{"formula": "Mo((CH3)3CN)2Cl2(ads) → Mo(CH3C(CH2)(CH3)N)((CH3)3CN)Cl2(ads) + H(ads) on the Mo(110) surface precovered with 14.3 Al atoms per nm²", "case": "simulation cell of 1.75 nm² in the surface plane", "xc": "harmonic transition-state theory on rev-vdW-DF2", "remark": "this method missed its lab check on clean surfaces' barriers; an adsorbed state may be short-lived; it may split as it lands; may be too fast, as any rise to the separated fragments isn't counted", "decadic logarithm of the forward rate coefficient in s⁻¹ at 200 °C": 4.5, "decadic logarithm of the forward rate coefficient in s⁻¹ at 300 °C": 5.9, "decadic logarithm of the forward rate coefficient in s⁻¹ at 400 °C": 7.0}
{"formula": "a-HfO2 functionalized with OH at 6.7 groups/nm²", "case": "Si atom (bonded to 2 H, and to 2 O and 2 Hf of the surface) of intact adsorbed SiH2, surface coverage 0.84 nm⁻²", "xc": "r2SCAN ΔSCF on r2SCAN+rVV10 geometries", "remark": "not checked against measurements; one small patch, and a learned potential made the glass; at best metastable, as a reacted form is lower; a bond of the surface opens", "XPS chemical shift of Si 2p3/2 vs. Si bonded to 2 H in SiH2(g) [eV]": -3.19, "Si 2p3/2 binding-energy shift excluding final-state relaxation, relative to Si coordinated to 2 H in gaseous SiH2 [eV]": -0.60, "final-state component ΔE_final of the Si 2p3/2 shift from Si bonded to 2 H in SiH2 gas [eV]": -2.59}